DFT results

| Compound | Symmetry | Case | Theory | Result |
|---|---|---|---|---|
| C2HfSi | P3m1 | - | HSE03 | calculated band gap 1.15 eV |
| tungsten mononitride | P63mc | +2% uniaxial strain along [0001] | DFT-PBEsol | calculated band gap 0.00 eV |
| F4MnNi | Cmmm | +2% biaxial strain in the (001) plane | DFT-PBEsol | volume 12.0 Å³ per atom |
| Cu2GaO4Sc | P-3m1 | - | DFT-PBEsol | density 5.416 g/cm³; mean distance to the nearest neighbour 1.879 Å; lattice constant a 3.087 Å; lattice constant c 11.36 Å; mean distance from the Sc site to its 6 nearest neighbours 2.073 Å |